We ran r2SCAN+rVV10 on a free-standing (-111) film of 5 cation layers cut from monoclinic (P21/c) HfO2 (with 5 H2O taken up on each face per 44 Å² cell) (remark: not checked against measurements; some molecules are loosely bound and turn easily; sensitive to the arrangement of H; the k-mesh can miss a band edge) and found that its ionization energy averaged over both surfaces is 6.58 eV, its electron affinity referenced to the mean vacuum level of the two surfaces is 1.92 eV and its theoretical band gap (counting any surface states) is 4.7 eV.
When an unsupported (010) nanosheet comprising 6 cationic layers of m-Hf$_{0.5}$Zr$_{0.5}$O$_{2}$ (P21/c) (Hf and Zr in alternate planes, with 1 × (O replaced by 2 F) on each face per 27 Å² cell) is calculated with HSE06 on r2SCAN+rVV10 geometries (remark: not checked against measurements; the k-mesh can miss a band edge), the ionisation potential referenced to the higher of the two faces' vacuum levels is 9.14 eV, the ionisation energy on the lower-vacuum-level side is 8.85 eV, the electron affinity of the surface with the higher vacuum level is 3.55 eV, the lower-vacuum-level-side electron affinity is 3.26 eV and the theoretical band gap (counting any surface states) is 5.6 eV.
We ran one-shot HSE06 on r2SCAN+rVV10 orbitals and geometries on a freestanding (111)-oriented ZrO$_{2}$ thin film 5 cation layers thick, cut from the ferroelectric orthorhombic Pca2_1 phase (polar axis c, with 4 H2O taken up on each face per 46 Å² cell) (remark: this method missed its lab check; some molecules are loosely bound and turn easily; sensitive to the arrangement of H; the k-mesh can miss a band edge) and found that its ionization energy (IE) from the bulk VBM at the face with positive polarization charge is 5.93 eV and its ionisation energy I from bulk E$_{v}$ at the surface with negative bound charge is 9.01 eV.